Calculated properties

[DD-PBE0+SOC] CsNbCl6 in R-3, at 2 GPa: theoretical smallest direct gap = 4.437 eV
[r2SCAN+rVV10] In3GaO6 in R3: theoretical smallest direct gap = 2.164 eV
[HSE06] InGaY4N6 in Cm: theoretical smallest direct gap = 2.064 eV
[HSE06+D3] Ca2SCl2 in P-3m1: theoretical smallest direct gap = 5.421 eV
[HISS] In2Ga3P3As2 in R3m: theoretical smallest direct gap = 1.314 eV
[LDA] Mg4SSe3 in Pm-3m, +1.6% strain applied along the [110] axis: theoretical smallest direct gap = 1.644 eV
[AM05] PbMgZn2Se2Te2 in Cm: theoretical smallest direct gap = 1.467 eV
[PBEsol+D3+SOC] LuSbBr6 in C2: theoretical smallest direct gap = 2.835 eV
[HSE06] NaMg2AlS4 in I-42m: theoretical smallest direct gap = 4.556 eV
[HSE06+D3(BJ)] Hf2PtS5Se in P3m1, +2% strain applied along the [1-100] axis: theoretical smallest direct gap = 1.877 eV, energy relative to the unstrained cell = 4.005 meV/atom, uniaxial stress, positive in tension = 3.173 GPa
[HISS] BaBO3 in P1, 4.5 GPa: theoretical smallest direct gap = 6.487 eV
[TASK] BeZnS2 in P-4m2, (001) in-plane biaxial strain of +1.5%: theoretical smallest direct gap = 4.476 eV
[HSE06] Mg3Cd2ZnSe6 in P-4m2: theoretical smallest direct gap = 2.563 eV
[PBEsol] CuAlSSe in I212121: theoretical smallest direct gap = 1.295 eV
[LDA] InGaAlP3 in P3m1: theoretical smallest direct gap = 0.951 eV
[HSE06+D3(BJ)] Hf2TiSSe5 in Cm, 3 GPa: theoretical smallest direct gap = 0.279 eV